Simulation summary

1. trigonal CsLaSnBr₆ in P312: r2SCAN+rVV10 mean Bader basin volume (Cs) 40.9 Å³, mean Bader basin volume (La) 22.0 Å³, mean Bader basin volume (Sn) 23.6 Å³, mean Bader basin volume (Br) 44.5 Å³
2. rhombohedral Cs₈I₃Br₅ in R3̄m: r2SCAN+rVV10 distance to the next valence band 0.00 eV
3. tetragonal Y₅IrSe₄ in I4/mmm: r²SCAN states at the Fermi level 0.45 per eV per atom
4. tetragonal CuAl₂Se₄ in I4̄2m: r²SCAN energy of formation -0.75 eV/atom